We ran r²SCAN on Zn2MgTe3 [#44] and found that its density is 4.92 g/cc, its energy above the convex hull of competing phases is 14 meV per atom and its atomisation energy per atom is 2.63 eV/atom.
When a (0001) slab of TiY8N6 [#148] is calculated with r²SCAN, the γ_surf is 0.97 J m⁻².
When Sc4O5 [#87] is calculated with r²SCAN, the compression modulus is 171 GPa.
We ran r²SCAN on SnTi2Hf [#63] and found that its magnetic moment per atom is 0.00 μB per atom.
We ran r2SCAN with independent particles and HSE06's gap, at 589 nm on MgAl2O4 spinel [Fd-3m] (gap: HSE06, wavelength: 589, thickness: 500) and found that its n at 589 nm (for ħω < direct Eg) is 1.676 and its birefringence Δn at 589 nm for a photon energy below the direct gap is 0.000.
When GaAl2N3 [Cm] is calculated with r2SCANh, the magnetic moment per atom is 0.00 μB per atom.
We ran DD-RSH-CAM on Sc2O3 [#167] and found that its calculated lowest direct band-to-band transition energy minus band gap in DD-RSH-CAM is 0.17 eV.
We ran r2SCAN+rVV10 on La5Sb4Te [#71] and found that its compression modulus is 58 GPa.